We ran r²SCAN on Mg3PtCu2 (P-3m1) and found that its DOS at the Fermi level (SOC included) is 0.32 per eV per atom and its E_coh with spin-orbit coupling is 3.37 eV per atom.